| Crystal | Symmetry | Functional | Result | experiment |
|---|---|---|---|---|
| AgH3Na2 | Cmc21 | DFT-r2SCAN | average volume per atom 14 Å3/atom | - |
| Br3FeK | Pnma | r2SCAN+U | formation enthalpy -1.3 eV atom⁻¹ | - |
| ScCrS3 | R-3 | DFT-r2SCAN | mass density 3.36 g/cm3; ΔE vs. competing phases 74 meV atom⁻¹; cohesive energy 4.82 eV atom⁻¹ | - |
| Au4BaGa4 | P4/nbm | DFT-r2SCAN | mass density 10.28 g/cm3; cohesive energy 3.48 eV atom⁻¹; density of states at the Fermi level 0.17 per eV per atom | - |
| AgBrHgO | P21/c | r2SCAN+rVV10 | average volume per atom 21 Å3/atom | - |
| CrNpO6 | P42/m | r2SCAN+U | average volume per atom 17 Å3/atom | - |
| Fe2O3 | P-1 | r2SCAN+U | formation enthalpy -1.6 eV atom⁻¹ | Fe2O3 (R-3c): formation enthalpy -822.16 kJ/mol (298 K) |
| MnNi6O7 | R-3m | r2SCAN+U | formation enthalpy -1.3 eV atom⁻¹ | - |
| BaZnSi | P-6m2 | DFT-r2SCAN | mass density 4.78 g/cm3; cohesive energy 3.19 eV atom⁻¹; density of states at the Fermi level 0.26 per eV per atom | - |
| C2Na2Pd | Immm | DFT-r2SCAN | mass density 3.16 g/cm3; ΔE vs. competing phases 87 meV atom⁻¹; cohesive energy 4.26 eV atom⁻¹ | - |
| YRhP | P-62m | DFT-PBE | mass density 7.15 g/cm3; ΔE vs. competing phases 35 meV atom⁻¹; cohesive energy 5.71 eV atom⁻¹; density of states at the Fermi level 0.77 per eV per atom | - |
| Li4Sn | R-3m | DFT-r2SCAN | mass density 2.65 g/cm3; ΔE vs. competing phases 26 meV atom⁻¹; cohesive energy 2.28 eV atom⁻¹; density of states at the Fermi level 0.19 per eV per atom | - |